DFT-HSE06 predicts that interstitial O$_2$ in a-InGaZnO with In:Ga:Zn = 1:1:4 (at the edge of a void, where it stays an S = 1 O$_2$ molecule at net charge 0, neither O attached to a metal atom) (remark: a learned potential made the glass; not checked against measurements, and a related check on crystals missed; one site in one model) has an effective U of the defect of 0.52 eV. r2SCAN ΔSCF on r2SCAN+rVV10 geometries gives an O atom (in CH3O; bonded to C, and to Hf of the surface; accepting an H bond from O) of reacted MeOH (split into CH3O (on Hf) and H (on O)) on bare monoclinic HfO2(001) (coverage 0.95 per nm²) (remark: not checked against measurements; the surface is metastable, as it has a lower form; other products may be lower) an O 1s BE shift from O bonded to H and C in methanol vapor of -2.13 eV, an initial-state part of the O 1s shift (relative to O bonded to H and C in gaseous MeOH) of 0.67 eV and a final-state (screening) part of the O 1s shift (relative to O bonded to H and C in gaseous MeOH) of -2.80 eV.